Crystal & Space group & System & Method & Result \\
\hline
ZrMn$_{2}$P$_{2}$ & I4/mmm, no. 139 & (100) slab, 3.8 Å film & r2SCAN & density of states N(E) averaged over approximately E$_{F}$ ± 0.2 eV 0.483 states/eV per atom; electron spin polarization in an energy window around E$_{F}$ -18.30 %; maximum atom-resolved spin moment 1.475 Bohr magnetons \\
Cr$_{2}$Rh$_{3}$ & I4/mmm, no. 139 & - & HISS & density of states N(E) averaged over approximately E$_{F}$ ± 0.2 eV 0.576 states/eV per atom \\
TiCoNiZn & I$\bar{4}$m2, no. 119 & (100) slab, 5.8 Å film & r2SCAN & density of states N(E) averaged over approximately E$_{F}$ ± 0.2 eV 0.958 states/eV per atom \\
Pd$_{2}$NiAu & R$\bar{3}$m, no. 166 & - & PBEsol & density of states N(E) averaged over approximately E$_{F}$ ± 0.2 eV 1.232 states/eV per atom; mean Fermi velocity ⟨v$_{F}$⟩ 2.790 10⁵ m/s; electron spin polarization in an energy window around E$_{F}$ -68.73 %; maximum atom-resolved spin moment 0.881 Bohr magnetons \\